## Rh2AuAl3 (space group P4/mmm)
r²SCAN results
unscreened free-electron (Drude) plasma energy: 5.67 eV
smallest principal Drude plasma energy ħω_p: 5.52 eV
lowest volume plasmon energy Ep: 19.08 eV
−ε1/ε2 at 633 nm: 0.86
solar absorptance αs (opaque): 36 %
light transmittance τv of a 10 nm layer: 39 %

## CaGa2Te4 (space group I422)
HSE results
calculated band gap Eg: 0.75 eV

## FrCuF3 (space group I4/mcm)
r²SCAN results
average Bader volume per Fr atom: 34.0 Å^3
average Bader volume per Cu atom: 11.0 Å^3
average Bader volume per F atom: 14.2 Å^3

## Rb3Ru2Br9 (space group P63/mmc)
r2SCAN+rVV10 results
average Bader volume per Rb atom: 27.8 Å^3
average Bader volume per Ru atom: 14.1 Å^3
average Bader volume per Br atom: 33.7 Å^3

## Ba2Ag5Zn4 (space group C2/m)
r²SCAN results
average Bader volume per Ba atom: 29.3 Å^3
average Bader volume per Ag atom: 24.9 Å^3
average Bader volume per Zn atom: 18.8 Å^3

## AgIn5S8 (space group P-42m)
r2SCAN+rVV10 results
hole eff. mass (ab plane): 0.99 mₑ

## YAgAl2 (space group R-3m)
r²SCAN results
colour parameter L*: 78
redness (a*): -1
CIELAB yellow-blue coordinate b*: -3
CIELAB chroma: 3

## MgIn4Sn (space group P-6m2)
r²SCAN results
average Bader volume per Mg atom: 10.7 Å^3
average Bader volume per In atom: 28.7 Å^3
average Bader volume per Sn atom: 27.6 Å^3

## Mn3TeS8 (space group R-3m)
r2SCAN+rVV10 results
Mn 3d contribution to N(EF) in states per eV per Mn atom: 0.25
Te 5s contribution to N(EF) in states per eV per Te atom: 0.13
Te 5p contribution to N(EF) in states per eV per Te atom: 0.025
S 3p contribution to N(EF) in states per eV per S atom: 0.21

## Sr4Bi3 (space group I-43d)
r2SCAN+rVV10 results
principal component of the electric field gradient at the strontium site: -1.75 ×10²¹ V/m²
Sr quadrupolar asymmetry parameter ηQ: 0.00
Sr quadrupolar coupling constant CQ (absolute value): 12.9 MHz
highest pure quadrupole resonance frequency of strontium: 2.15 MHz
principal component of the electric field gradient at the bismuth site: 11.2 ×10²¹ V/m²
Bi quadrupolar asymmetry parameter ηQ: 0.00

## Pu2OCl3 (space group C2/m)
HSE results
calculated Eg^dir: 0.13 eV

## AgCl3 (space group R-3m)
HSE results
calculated band gap Eg: 1.70 eV

## La2Mg3Al (space group R-3m)
r²SCAN results
spectral reflectance R(λ) at 450 nm: 62 %
spectral reflectance R(λ) at 550 nm: 65 %
spectral reflectance R(λ) at 633 nm: 65 %
spectral reflectance R(λ) at 650 nm: 65 %

## VRh3 (space group Pmmn)
r²SCAN results
dNN(Rh–Rh): 2.63 angstrom
distance between the nearest vanadium and rhodium atoms: 2.64 angstrom

## PbZr3O4F6 (space group Fm-3m)
r²SCAN results
average Bader volume per Pb atom: 19.6 Å^3
average Bader volume per Zr atom: 9.5 Å^3
average Bader volume per O atom: 11.4 Å^3
average Bader volume per F atom: 11.7 Å^3

## Zr4InAl (space group C2/m)
r²SCAN results
interband contribution to ε2 at 3 eV: 18
interband contribution to ε2 at 5 eV: 7.8

## Ba2Au3SnSb4 (space group P-4m2)
r2SCAN+rVV10 results
Ba 5d contribution to N(EF) in states per eV per Ba atom: 0.16
Au 5d contribution to N(EF) in states per eV per Au atom: 0.089
Sn 5s contribution to N(EF) in states per eV per Sn atom: 0.074
Sn 5p contribution to N(EF) in states per eV per Sn atom: 0.29
Sb 5s contribution to N(EF) in states per eV per Sb atom: 0.041
Sb 5p contribution to N(EF) in states per eV per Sb atom: 0.31

## Ti3Pd4Zn4 (space group Immm)
r²SCAN results
dNN(Zn–Zn): 2.66 angstrom
distance between the nearest palladium and zinc atoms: 2.67 angstrom
distance between the nearest titanium and palladium atoms: 2.69 angstrom

## CdRhTeO6 (space group P-31c)
r²SCAN results
average on-site plus induced spin moment μs per Rh: 1 μB

## Ti2Nb4Ga3C3 (space group C2/c)
r²SCAN results
remark: metallic, and in good metals electrons carry most of the heat
K/μ: 1.65
speed of longitudinal sound waves: 6.77 km s⁻¹
shear sound velocity: 3.92 km s⁻¹
Debye-averaged speed of sound: 4.35 km s⁻¹
Debye temperature TD: 536 K
lower limit of lattice thermal conductivity: 1.4 W m⁻¹ K⁻¹

## Ag2VO3F (space group P21/c)
r2SCAN shifted to the HSE06 gap results
refractive index at 589 nm at 7° to the c axis: 2.35
b-axis refractive index at 589 nm: 2.44
index of refraction at 589 nm approximately perpendicular to the bc-plane: 2.44

## ZrCo3Al2 (space group P4/mmm)
r²SCAN results
principal component of the electric field gradient at the zirconium site: 7.05 ×10²¹ V/m²
Zr quadrupolar asymmetry parameter ηQ: 0.39
Zr quadrupolar coupling constant CQ (absolute value): 30.0 MHz
highest pure quadrupole resonance frequency of zirconium: 8.74 MHz
principal component of the electric field gradient at the aluminum site: -0.54 ×10²¹ V/m²
Al quadrupolar asymmetry parameter ηQ: 0.22

## Y2Pt4GaSn3 (space group P-4m2)
r²SCAN results
n(Ga 4p) per atom summed over filled states: 2.3
occupied Ga 4p band centre relative to EF: -3.58 eV
n(Sn 5s) per atom summed over filled states: 1.3
occupied Sn 5s band centre relative to EF: -8.39 eV
n(Sn 5p) per atom summed over filled states: 2.8
occupied Sn 5p band centre relative to EF: -3.77 eV

## Ru5Ir (space group P-62m)
r²SCAN results
C_abs/V of a small sphere in water (400–700 nm): 5.4 μm²/μm³
C_abs/V of a small sphere in water (700–1350 nm): 3.1 μm²/μm³